Simulation summary

transition-state theory on rev-vdW-DF2//r2SCAN+rVV10 (no better than guessing on published processes) predicts that the initial uptake of tricarbonyl(trimethylenemethane)ruthenium after the inhibitor benzotriazole (100 Pa; a layer with a one-molecule gap in each cell wherever it stays) on bare Ru(0001) versus amorphous SiO2 with 4.1 OH per nm² (precursor at 10 Pa) (remark: this method missed its lab check on sticking probabilities; first steps on ideal surfaces, not a film's selectivity; one patch of a glass that a learned potential made; the reference surface relaxed to a lower form; the slab has a lower form; this approach missed its lab check on selectivity; uptake on Ru(0001) may be too high; uptake on SiO2 may be too low) has a log10(R_Ru(0001)/R_SiO2) for uptake at 150 °C of 15.5 and a log10(R_Ru(0001)/R_SiO2) for uptake at 250 °C of 13.9.